Simulation summary

monoclinic hafnium dioxide, N$_{O}$–F$_{i}$ center; hybrid DFT (HSE06) (remark: N_O–F_i(0) can rearrange into a lower defect; N_O–F_i can rearrange into a lower defect; F_i can rearrange into a lower defect); complex binding energy (isolated defects minus complex) for (N$_{O}$-F$_{i}$)$^{0}$ formed from N$_{O}^{+}$ + F$_{i}^{-}$: 1.48 eV